Relaxed structures from a DFT study of the reaction NH3(g) → NH2* + H* (dissociative adsorption; NH2 goes to the In atom and H to the P atom) at two bonded surface atoms (bare In and bare P) on clean InP(110)

They can include metastable forms, forms that only their symmetry keeps from distorting, and reference structures, such as a clean host or a free molecule. Many lattices were held, and may come from another functional. Learned potentials proposed many of the starting structures, and made any amorphous part.

A slab (15 H, 30 In, 1 N and 30 P atoms), relaxed in r2SCAN+rVV10 with the first 24 atoms held:
76
Lattice="12.4857 0 0 0 11.7716 0 0 0 25" pbc="T T F"
H 0 1.01 6
H 4.162 1.01 6
H 8.324 1.01 6
H 0 6.896 6
H 4.162 6.896 6
H 8.324 6.896 6
H 2.081 3.589 6.261
H 6.243 3.589 6.261
H 10.405 3.589 6.261
H 2.081 9.475 6.261
H 6.243 9.475 6.261
H 10.405 9.475 6.261
In 0 0 7.429
In 4.162 0 7.429
In 8.324 0 7.429
P 2.081 4.414 7.429
P 6.243 4.414 7.429
P 10.405 4.414 7.429
In 0 5.886 7.429
In 4.162 5.886 7.429
In 8.324 5.886 7.429
P 2.081 10.3 7.429
P 6.243 10.3 7.429
P 10.405 10.3 7.429
P 0 1.388 9.536
P 4.161 1.383 9.53
P 8.325 1.387 9.537
In 2.084 2.862 9.477
In 6.24 2.858 9.474
In 10.406 2.866 9.484
P 4.161 7.283 9.528
P 8.327 7.277 9.531
P 12.483 7.277 9.531
In 2.076 8.753 9.483
In 6.246 8.751 9.481
In 10.406 8.753 9.481
P 2.083 4.32 11.582
P 6.245 4.313 11.581
P 10.406 4.311 11.598
In 0 5.798 11.583
In 4.168 5.803 11.576
In 8.322 5.797 11.583
P 2.079 10.18 11.603
P 6.247 10.176 11.603
P 10.406 10.179 11.604
In 0.001 11.666 11.581
In 4.166 11.655 11.571
In 8.323 11.664 11.583
P 4.166 1.373 13.622
P 0.008 1.391 13.663
P 8.328 1.389 13.665
In 6.233 2.849 13.703
In 2.101 2.853 13.702
In 10.411 2.858 13.736
P 0.022 7.275 13.677
P 4.167 7.29 13.669
P 8.312 7.278 13.676
In 10.412 8.736 13.759
In 2.096 8.785 13.787
In 6.236 8.786 13.791
In 4.168 5.391 15.306
In 8.337 5.378 15.322
In 12.478 5.378 15.325
In 0.01 11.272 15.331
In 8.324 11.271 15.336
In 4.165 11.462 15.523
P 2.092 4.132 15.944
P 6.242 4.129 15.945
P 10.408 4.124 15.979
P 10.411 10.035 15.973
P 2.097 10.067 15.992
P 6.235 10.069 15.995
H 3.366 1.974 17.026
H 4.994 1.916 17.112
N 4.153 1.336 17.176
H 4.089 0.978 18.125

A slab (15 H, 30 In, 1 N and 30 P atoms), relaxed in r2SCAN+rVV10 with the first 24 atoms held:
76
Lattice="12.4857 0 0 0 11.7716 0 0 0 25" pbc="T T F"
H 0 1.01 6
H 4.162 1.01 6
H 8.324 1.01 6
H 0 6.896 6
H 4.162 6.896 6
H 8.324 6.896 6
H 2.081 3.589 6.261
H 6.243 3.589 6.261
H 10.405 3.589 6.261
H 2.081 9.475 6.261
H 6.243 9.475 6.261
H 10.405 9.475 6.261
In 0 0 7.429
In 4.162 0 7.429
In 8.324 0 7.429
P 2.081 4.414 7.429
P 6.243 4.414 7.429
P 10.405 4.414 7.429
In 0 5.886 7.429
In 4.162 5.886 7.429
In 8.324 5.886 7.429
P 2.081 10.3 7.429
P 6.243 10.3 7.429
P 10.405 10.3 7.429
P 4.163 1.376 9.536
P 8.324 1.39 9.538
P 12.484 1.383 9.545
In 2.086 2.848 9.456
In 6.238 2.856 9.473
In 10.405 2.863 9.482
P 4.163 7.286 9.524
P 8.328 7.271 9.534
P 12.48 7.281 9.528
In 2.076 8.756 9.486
In 6.251 8.752 9.479
In 10.401 8.757 9.483
P 2.079 4.323 11.547
P 6.246 4.297 11.595
P 10.396 4.302 11.607
In 4.176 5.788 11.556
In 8.313 5.798 11.59
In 12.472 5.785 11.563
P 2.083 10.183 11.603
P 6.257 10.183 11.591
P 10.398 10.195 11.596
In 0.001 11.667 11.601
In 4.177 11.657 11.593
In 8.319 11.685 11.598
In 2.134 2.763 13.578
P 0.01 7.311 13.624
P 4.172 7.314 13.622
P 4.183 1.314 13.669
P 0.008 1.367 13.71
P 8.324 1.377 13.705
In 6.216 2.82 13.717
In 10.41 2.836 13.739
P 8.29 7.298 13.669
In 10.386 8.765 13.75
In 2.105 8.818 13.803
In 6.219 8.849 13.807
In 8.325 5.408 15.312
In 4.385 5.493 15.292
In 12.282 5.495 15.302
In 0.022 11.224 15.387
In 8.273 11.244 15.39
P 2.097 4.413 15.601
In 4.085 11.604 15.794
P 6.288 4.098 15.99
P 10.368 4.112 16.007
P 2.088 10.004 16.017
P 10.386 10.019 15.979
P 6.171 10.077 16.014
H 2.186 3.444 16.637
N 3.722 1.412 17.143
H 4.543 2.011 17.228
H 3.547 1.064 18.084

A slab (15 H, 30 In, 1 N and 30 P atoms), relaxed in r2SCAN+rVV10 with the first 24 atoms held:
76
Lattice="12.4857 0 0 0 11.7716 0 0 0 25" pbc="T T F"
H 0 1.01 6
H 4.162 1.01 6
H 8.324 1.01 6
H 0 6.896 6
H 4.162 6.896 6
H 8.324 6.896 6
H 2.081 3.589 6.261
H 6.243 3.589 6.261
H 10.405 3.589 6.261
H 2.081 9.475 6.261
H 6.243 9.475 6.261
H 10.405 9.475 6.261
In 0 0 7.429
In 4.162 0 7.429
In 8.324 0 7.429
P 2.081 4.414 7.429
P 6.243 4.414 7.429
P 10.405 4.414 7.429
In 0 5.886 7.429
In 4.162 5.886 7.429
In 8.324 5.886 7.429
P 2.081 10.3 7.429
P 6.243 10.3 7.429
P 10.405 10.3 7.429
In 10.406 8.728 9.45
P 0.005 1.382 9.544
P 4.165 1.383 9.534
P 8.314 1.389 9.532
In 2.09 2.861 9.459
In 6.233 2.874 9.484
In 10.405 2.859 9.483
P 0.016 7.294 9.513
P 8.316 7.279 9.53
In 2.118 8.753 9.49
In 6.221 8.751 9.489
P 4.17 7.244 9.564
P 2.104 4.385 11.515
In 8.321 11.602 11.526
P 10.402 4.334 11.589
P 6.223 4.351 11.583
In 8.307 5.812 11.591
In 12.483 5.814 11.553
P 6.235 10.135 11.643
P 10.406 10.146 11.563
P 2.101 10.151 11.634
In 0.008 11.615 11.563
In 4.176 11.635 11.561
In 4.176 5.926 11.76
In 2.05 2.797 13.47
P 8.39 1.321 13.584
P 12.473 1.344 13.643
P 4.179 1.42 13.593
In 6.334 2.795 13.599
P 0.058 7.393 13.598
In 10.42 2.843 13.688
P 8.239 7.312 13.687
In 10.364 8.755 13.734
In 2.301 8.742 13.841
In 6.04 8.727 13.864
P 4.155 7.033 14.022
In 12.205 5.591 15.219
In 8.311 5.425 15.308
In 0.016 11.216 15.322
In 8.284 11.27 15.324
In 4.14 11.621 15.607
P 1.882 4.195 15.707
P 6.716 3.634 16.048
P 10.387 4.117 15.967
P 10.384 10.029 15.953
P 2.128 10.114 16.008
P 6.179 10.147 16.01
In 4.281 3.639 16.186
H 1.311 3.116 16.436
N 4.037 1.616 17.081
H 3.174 1.521 17.615
H 4.791 1.49 17.756

A slab (15 H, 30 In, 1 N and 30 P atoms), relaxed in r2SCAN+rVV10 with the first 24 atoms held:
76
Lattice="12.4857 0 0 0 11.7716 0 0 0 25" pbc="T T F"
H 0 1.01 6
H 4.162 1.01 6
H 8.324 1.01 6
H 0 6.896 6
H 4.162 6.896 6
H 8.324 6.896 6
H 2.081 3.589 6.261
H 6.243 3.589 6.261
H 10.405 3.589 6.261
H 2.081 9.475 6.261
H 6.243 9.475 6.261
H 10.405 9.475 6.261
In 0 0 7.429
In 4.162 0 7.429
In 8.324 0 7.429
P 2.081 4.414 7.429
P 6.243 4.414 7.429
P 10.405 4.414 7.429
In 0 5.886 7.429
In 4.162 5.886 7.429
In 8.324 5.886 7.429
P 2.081 10.3 7.429
P 6.243 10.3 7.429
P 10.405 10.3 7.429
P 4.162 1.397 9.527
P 8.326 1.391 9.531
P 12.482 1.391 9.532
In 2.076 2.866 9.482
In 6.246 2.865 9.48
In 10.404 2.869 9.482
P 0.003 7.273 9.537
P 4.165 7.268 9.531
P 8.329 7.273 9.537
In 2.088 8.746 9.474
In 6.244 8.744 9.473
In 10.41 8.752 9.483
P 2.081 4.294 11.602
P 6.249 4.292 11.601
P 10.408 4.293 11.605
In 0.003 5.779 11.582
In 4.166 5.769 11.572
In 8.326 5.779 11.583
P 2.085 10.204 11.579
P 6.247 10.198 11.58
P 10.407 10.196 11.598
In 0.002 11.682 11.582
In 4.169 11.687 11.574
In 8.325 11.682 11.581
P 4.168 7.259 13.623
P 0.023 1.392 13.675
P 4.166 1.407 13.664
P 8.314 1.391 13.674
P 0.01 7.275 13.664
P 8.328 7.273 13.667
In 2.103 8.738 13.7
In 6.235 8.736 13.704
In 10.413 8.742 13.737
In 2.096 2.902 13.787
In 6.239 2.897 13.784
In 10.413 2.852 13.76
In 0.013 5.387 15.337
In 8.324 5.381 15.337
In 4.164 11.281 15.301
In 8.338 11.263 15.319
In 12.48 11.266 15.321
In 4.169 5.573 15.521
P 2.092 10.019 15.941
P 6.238 10.02 15.942
P 10.412 4.148 15.974
P 2.1 4.179 15.993
P 6.235 4.175 15.991
P 10.41 10.011 15.978
H 3.351 7.821 17.073
H 4.982 7.826 17.071
N 4.168 7.214 17.178
H 4.17 6.848 18.126

A slab (15 H, 30 In, 1 N and 30 P atoms), relaxed in r2SCAN+rVV10 with the first 24 atoms held:
76
Lattice="12.4857 0 0 0 11.7716 0 0 0 25" pbc="T T F"
H 0 1.01 6
H 4.162 1.01 6
H 8.324 1.01 6
H 0 6.896 6
H 4.162 6.896 6
H 8.324 6.896 6
H 2.081 3.589 6.261
H 6.243 3.589 6.261
H 10.405 3.589 6.261
H 2.081 9.475 6.261
H 6.243 9.475 6.261
H 10.405 9.475 6.261
In 0 0 7.429
In 4.162 0 7.429
In 8.324 0 7.429
P 2.081 4.414 7.429
P 6.243 4.414 7.429
P 10.405 4.414 7.429
In 0 5.886 7.429
In 4.162 5.886 7.429
In 8.324 5.886 7.429
P 2.081 10.3 7.429
P 6.243 10.3 7.429
P 10.405 10.3 7.429
P -0.001 1.389 9.535
P 4.161 1.383 9.533
P 8.325 1.388 9.535
In 2.084 2.862 9.478
In 6.24 2.86 9.475
In 10.405 2.866 9.482
P -0.001 7.276 9.532
P 4.163 7.282 9.527
P 8.328 7.277 9.531
In 2.078 8.752 9.482
In 6.248 8.751 9.479
In 10.407 8.754 9.482
P 2.085 4.313 11.586
P 6.244 4.309 11.586
P 10.406 4.308 11.597
In 0.002 5.791 11.579
In 4.167 5.798 11.572
In 8.323 5.794 11.58
P 2.077 10.184 11.6
P 6.247 10.182 11.598
P 10.404 10.184 11.603
In 0 11.67 11.58
In 4.163 11.658 11.576
In 8.321 11.672 11.583
P 4.169 1.372 13.636
P 0.011 1.392 13.665
P 8.328 1.392 13.669
In 2.104 2.855 13.717
In 6.234 2.853 13.719
In 10.414 2.86 13.74
P 0.017 7.275 13.668
P 4.164 7.298 13.654
P 8.316 7.275 13.671
In 10.412 8.739 13.755
In 2.088 8.781 13.776
In 6.243 8.778 13.773
In 0 5.383 15.322
In 4.166 5.409 15.298
In 8.334 5.381 15.325
In 0.013 11.272 15.33
In 8.326 11.265 15.328
In 4.17 11.432 15.508
P 2.099 4.142 15.952
P 6.233 4.143 15.953
P 10.411 4.132 15.979
P 6.242 10.049 15.983
P 10.414 10.034 15.971
P 2.094 10.053 15.986
H 4.167 2.152 16.929
N 4.171 1.193 17.279
H 3.353 1.087 17.872
H 4.998 1.089 17.86

A slab (15 H, 30 In, 1 N and 30 P atoms), relaxed in r2SCAN+rVV10 with the first 24 atoms held:
76
Lattice="12.4857 0 0 0 11.7716 0 0 0 25" pbc="T T F"
H 0 1.01 6
H 4.162 1.01 6
H 8.324 1.01 6
H 0 6.896 6
H 4.162 6.896 6
H 8.324 6.896 6
H 2.081 3.589 6.261
H 6.243 3.589 6.261
H 10.405 3.589 6.261
H 2.081 9.475 6.261
H 6.243 9.475 6.261
H 10.405 9.475 6.261
In 0 0 7.429
In 4.162 0 7.429
In 8.324 0 7.429
P 2.081 4.414 7.429
P 6.243 4.414 7.429
P 10.405 4.414 7.429
In 0 5.886 7.429
In 4.162 5.886 7.429
In 8.324 5.886 7.429
P 2.081 10.3 7.429
P 6.243 10.3 7.429
P 10.405 10.3 7.429
P 4.163 1.384 9.537
P 8.323 1.394 9.529
P 12.483 1.385 9.537
In 2.081 2.855 9.462
In 6.241 2.865 9.479
In 10.405 2.866 9.481
P 0.001 7.285 9.527
P 4.165 7.265 9.54
P 8.325 7.271 9.538
In 2.094 8.75 9.481
In 6.24 8.744 9.475
In 10.4 8.752 9.479
P 2.084 4.323 11.551
P 6.244 4.299 11.594
P 10.403 4.307 11.599
In 4.18 5.795 11.611
In 8.316 5.79 11.594
In 12.48 5.792 11.566
P 2.087 10.182 11.603
P 6.255 10.179 11.594
P 10.39 10.197 11.588
In 0 11.658 11.58
In 4.176 11.66 11.58
In 8.313 11.69 11.582
In 2.1 2.818 13.616
P 0.002 7.317 13.631
P 0.001 1.381 13.668
P 4.186 1.38 13.671
P 8.297 1.413 13.663
In 10.399 2.851 13.736
P 4.177 7.217 13.701
P 8.316 7.256 13.694
In 6.219 8.734 13.743
In 10.379 8.758 13.732
In 6.219 2.93 13.782
In 2.144 8.736 13.755
In 12.325 5.469 15.294
In 0.002 11.247 15.316
In 4.179 11.259 15.337
In 8.318 11.284 15.311
In 8.303 5.365 15.372
P 2.134 4.448 15.599
In 4.401 5.825 15.865
P 6.257 4.112 16.028
P 10.392 4.108 15.997
P 2.089 10.028 15.979
P 6.258 10.019 15.974
P 10.397 10.03 15.961
H 1.942 3.562 16.688
H 3.55 7.796 17.364
N 4.021 6.919 17.58
H 4.881 7.176 18.059

A slab (15 H, 30 In, 1 N and 30 P atoms), relaxed in r2SCAN+rVV10 with the first 24 atoms held:
76
Lattice="12.4857 0 0 0 11.7716 0 0 0 25" pbc="T T F"
H 0 1.01 6
H 4.162 1.01 6
H 8.324 1.01 6
H 0 6.896 6
H 4.162 6.896 6
H 8.324 6.896 6
H 2.081 3.589 6.261
H 6.243 3.589 6.261
H 10.405 3.589 6.261
H 2.081 9.475 6.261
H 6.243 9.475 6.261
H 10.405 9.475 6.261
In 0 0 7.429
In 4.162 0 7.429
In 8.324 0 7.429
P 2.081 4.414 7.429
P 6.243 4.414 7.429
P 10.405 4.414 7.429
In 0 5.886 7.429
In 4.162 5.886 7.429
In 8.324 5.886 7.429
P 2.081 10.3 7.429
P 6.243 10.3 7.429
P 10.405 10.3 7.429
P 4.164 1.382 9.538
P 8.324 1.394 9.528
P 12.484 1.385 9.538
In 2.082 2.855 9.462
In 6.242 2.864 9.478
In 10.406 2.866 9.482
P 0 7.287 9.525
P 4.165 7.266 9.541
P 8.323 7.269 9.539
In 2.094 8.749 9.481
In 6.241 8.746 9.478
In 10.397 8.751 9.477
P 2.086 4.327 11.549
P 6.246 4.3 11.591
P 10.406 4.31 11.599
In 4.185 5.795 11.611
In 8.317 5.793 11.599
In 12.481 5.795 11.564
P 2.084 10.177 11.606
P 6.255 10.178 11.598
P 10.39 10.193 11.588
In 4.172 11.654 11.58
In 8.315 11.687 11.579
In 12.484 11.656 11.58
In 2.097 2.82 13.611
P 0.001 7.318 13.632
P 0 1.382 13.665
P 4.179 1.379 13.667
P 8.305 1.417 13.652
In 10.401 2.856 13.736
P 4.184 7.227 13.699
P 8.315 7.253 13.704
In 10.377 8.758 13.737
In 6.22 2.917 13.768
In 2.143 8.738 13.763
In 6.227 8.745 13.758
In 12.315 5.465 15.288
In 0.005 11.248 15.315
In 4.19 11.264 15.341
In 8.318 11.296 15.306
In 8.289 5.361 15.385
P 2.126 4.448 15.599
In 4.421 5.819 15.83
P 6.25 4.087 16.017
P 10.385 4.108 16.001
P 2.094 10.036 15.982
P 6.268 10.03 15.986
P 10.397 10.039 15.96
H 1.93 3.547 16.676
N 4.38 7.128 17.428
H 3.625 7.807 17.363
H 4.285 6.669 18.33

A slab (15 H, 30 In, 1 N and 30 P atoms), relaxed in r2SCAN+rVV10 with the first 24 atoms held:
76
Lattice="12.4857 0 0 0 11.7716 0 0 0 25" pbc="T T F"
H 0 1.01 6
H 4.162 1.01 6
H 8.324 1.01 6
H 0 6.896 6
H 4.162 6.896 6
H 8.324 6.896 6
H 2.081 3.589 6.261
H 6.243 3.589 6.261
H 10.405 3.589 6.261
H 2.081 9.475 6.261
H 6.243 9.475 6.261
H 10.405 9.475 6.261
In 0 0 7.429
In 4.162 0 7.429
In 8.324 0 7.429
P 2.081 4.414 7.429
P 6.243 4.414 7.429
P 10.405 4.414 7.429
In 0 5.886 7.429
In 4.162 5.886 7.429
In 8.324 5.886 7.429
P 2.081 10.3 7.429
P 6.243 10.3 7.429
P 10.405 10.3 7.429
P -0.001 1.384 9.537
P 4.164 1.385 9.537
P 8.325 1.394 9.528
In 2.081 2.855 9.461
In 6.242 2.865 9.478
In 10.407 2.866 9.481
P 0.002 7.285 9.527
P 4.166 7.266 9.539
P 8.326 7.271 9.538
In 2.094 8.749 9.481
In 6.242 8.745 9.475
In 10.401 8.752 9.479
P 2.086 4.323 11.55
P 6.246 4.299 11.593
P 10.405 4.306 11.599
In 4.182 5.794 11.609
In 8.317 5.79 11.594
In 12.48 5.791 11.565
P 2.087 10.183 11.603
P 6.255 10.181 11.593
P 10.391 10.199 11.587
In 0.001 11.66 11.581
In 4.176 11.661 11.581
In 8.313 11.692 11.582
In 2.103 2.82 13.617
P 0.004 7.316 13.63
P 0.003 1.383 13.67
P 4.187 1.381 13.673
P 8.299 1.415 13.663
In 10.401 2.853 13.738
P 4.18 7.219 13.696
P 8.319 7.259 13.693
In 6.221 8.735 13.74
In 10.383 8.76 13.73
In 6.22 2.932 13.782
In 2.146 8.735 13.753
In 12.326 5.47 15.296
In 0.006 11.247 15.318
In 4.181 11.258 15.338
In 8.321 11.285 15.308
In 8.302 5.37 15.373
P 2.136 4.45 15.601
In 4.402 5.828 15.864
P 6.258 4.115 16.027
P 10.391 4.112 15.998
P 2.092 10.027 15.977
P 6.262 10.02 15.972
P 10.399 10.031 15.96
H 1.947 3.56 16.688
H 3.513 7.787 17.347
N 4.025 6.936 17.571
H 4.883 7.242 18.023
